First-principles data

With rev-vdW-DF2//r2SCAN+rVV10, we obtain for the reaction O-[C3H9Si]* + Ni(dmap)2 → O-Ni(dmap)* + [C3H9Si]dmap (Ni(dmap)2 = bis(1-dimethylamino-2-propoxo)nickel) at a full inhibitor layer of (dimethylamino)trimethylsilane (bound by SiMe3(NMe2) + H* → SiC3H9* + C2H7N; 2.8 per nm²), less one molecule per cell, on amorphous SiO2 with 4.1 OH per nm² (1.45 nm² cell) (remark: not checked against measurements; its electronic state is in doubt; one patch of a glass that a learned potential made; the slab has a lower form) a ΔE_r for forming the adsorbed products from the non-interacting reactants of 1.77 eV.

Calculations on the reaction HfCl4 → HfCl3* + Cl* on a-HfO₂ with 6.7 F/nm² (1.19 nm² cell) with rev-vdW-DF2//r2SCAN+rVV10 (remark: not checked against measurements; one patch of a glass that a learned potential made; the slab has a lower form) yield a ΔE_r for forming the adsorbed products from the non-interacting reactants of -1.43 eV.

Calculations on the reaction C2F3O2* + H2 → CF3COOH + H* at a full inhibitor layer of CF3COOH (bound by CF3COOH → C2O2F3* + ½ H2; 5.6 per nm²) on pristine TiN(100) (1.78 nm² cell) with r2SCAN+rVV10 (remark: this method missed its lab check on layers' densities and losses) yield a ΔE_r for forming the adsorbed products from the non-interacting reactants of 1.51 eV, an E(separated products) − E(separated reactants) of 3.02 eV and a desorption energy of the gaseous by-product of 1.51 eV.

Calculations on the reaction C7H18NSi* + H2 → SiMe3(NEt2) + H* at a full inhibitor layer of (diethylamino)trimethylsilane (bound by SiMe3(NEt2) → SiC7H18N* + ½ H2; 1.9 per nm²) on bare Ru(0001) surface (1.57 nm² cell) with r2SCAN+rVV10 (remark: this method missed its lab check on layers' densities and losses; other bonds change too) yield an E(separated products) − E(separated reactants) of 0.58 eV and a desorption energy of the gaseous by-product of 1.02 eV.

With optB88-vdW//r2SCAN+rVV10, we obtain for the reaction [C6H6N]* + Hf(NMe2)4 → NMe2* + [C6H6N]Hf(NMe2)3 (Hf(NMe2)4 = tetrakis(dimethylamido)hafnium) at a full inhibitor layer of aniline (bound by aniline → C6H6N* + ½ H2; 3.9 per nm²) on bare Cu(100) surface (1.01 nm² cell) (remark: not checked against measurements; a surface atom is drawn up, over an unknown barrier) a ΔE_r for forming the adsorbed products from the non-interacting reactants of 0.59 eV.

With HSE06-D3(BJ)//r2SCAN+rVV10, we obtain for the reaction Ru(EtCp)2 → C14H17Ru* + H* (by C-H scission; Ru(EtCp)2 = bis(ethylcyclopentadienyl)ruthenium) at a full inhibitor layer of butanethiol (bound by BuSH + OH* → C4H9S* + H2O; 4.1 per nm²) on OH-terminated a-MoO₃ (4.1 OH/nm²) as a model for molybdenum native oxide (1.46 nm² cell) (remark: not checked against measurements; a surface atom is drawn up, over an unknown barrier; one patch of a glass that a learned potential made) a ΔE_r for forming the adsorbed products from the non-interacting reactants of 0.44 eV.

With r2SCAN+rVV10, we obtain for the reaction [C5H14NSi]* + Y(MeCp)3 → MeCp* + [C5H14NSi]Y(MeCp)2* (Y(MeCp)3 = tris(methylcyclopentadienyl)yttrium) at a full inhibitor layer of (dimethylamino)trimethylsilane (bound by SiMe3(NMe2) → SiC5H14N* + ½ H2; 2.0 per nm²) on bare W(110) surface (1.48 nm² cell) (remark: not checked against measurements) a ΔE_r for forming the adsorbed products from the non-interacting reactants of 0.41 eV.

Calculations on the reaction Si-H* + Hf(NEtMe)4 → Si-Hf(NEtMe)3* + HNEtMe (Hf(NEtMe)4 = tetrakis(ethylmethylamido)hafnium) on (NH₂ + H)/Si(100)-(2×1) (1 NH₂ and 1 H per dimer, all NH₂ on the same side of the row) (1.18 nm² cell) with HSE06-D3(BJ)//r2SCAN+rVV10 (remark: not checked against measurements) yield a ΔE_r for forming the adsorbed products from the non-interacting reactants of -0.50 eV, an E(separated products) − E(separated reactants) of -0.22 eV, a net reaction energy with reactants and products at infinite separation and the surface annealed of -0.63 eV and a desorption energy of the gaseous by-product of 0.29 eV.